We ran PBE0 on VSbO₅ (Pm) and found that its computed band gap is 2.45 eV. When the (100) facet of Hf₃ZrTi₂N₆ (C2/m) (4.7 Å thick film) is calculated with DFT-r2SCAN, the computed band gap is 0.00 eV. When cubic strontium fluoride (Fm-3m) is calculated with PBE0, the computed band gap is 9.85 eV. When the (001) surface of RuO2 (P42/mnm) (7.7 Å film) is calculated with RPBE, the computed band gap is 0.00 eV. As measured, bulk RuO2 (rutile, P42/mnm) has a band gap of 0 eV (metallic, no gap).